DFT results

Task: estimate the HSE06 on r²SCAN+rVV10 geometries result for nonpolar Pbcn HfO₂ with cation-site fractions of 12.5% Ta and 3.12% compensating vacancies (fully relaxed, single Hf₂₇Ta₄O₆₄ SQS) (remark: not checked against measurements).
Answer: highest occupied state relative to that of the ferroelectric Pca2_1 phase (anion alignment) -0.24 eV and lowest unoccupied level relative to that of the polar Pca21 phase, aligned at the anions 0.32 eV

Q: What does HSE06 on r²SCAN+rVV10 geometries give for nonpolar Pbcn Hf₀.₅Zr₀.₅O₂ with cation-site fractions of 12.5% W and 6.25% compensating vacancies (fully relaxed, single Zr₁₄Hf₁₂W₄O₆₄ SQS) (remark: not checked against measurements; the polar phase is strongly distorted)?
A: The highest occupied state relative to that of the ferroelectric Pca2_1 phase (anion alignment) is -0.16 eV and the lowest unoccupied level relative to that of the polar Pca21 phase, aligned at the anions is 0.05 eV.

Task: estimate the HSE06 on r²SCAN+rVV10 geometries result for monoclinic ZrO₂ of space group P21/c doped with La (3.12% of cation sites) and Al (3.12% of cation sites), compensated by vacancies on 1.56% of O sites (fully relaxed, single Zr₃₀LaAlO₆₃ SQS) (remark: not checked against measurements).
Answer: highest occupied state relative to that of the ferroelectric Pca2_1 phase (anion alignment) 0.04 eV and lowest unoccupied level relative to that of the polar Pca21 phase, aligned at the anions -0.10 eV

Q: What does HSE06 on r²SCAN+rVV10 geometries give for vacancy-compensated Fe-doped Hf₀.₅Zr₀.₅O₂ in the antipolar Pbca structure, 12.5% Fe on cation sites, 3.12% V_O on O sites (fully relaxed, single Hf₁₄Zr₁₄Fe₄O₆₂ SQS) (remark: not checked against measurements)?
A: The highest occupied state relative to that of the ferroelectric Pca2_1 phase (anion alignment) is -0.22 eV and the lowest unoccupied level relative to that of the polar Pca21 phase, aligned at the anions is 0.03 eV.